Ac$_{3}$Ga$_{2}$RhO$_{9}$ (space group P$\bar{3}$m1, #164); r2SCAN; computed band gap 1.72 eV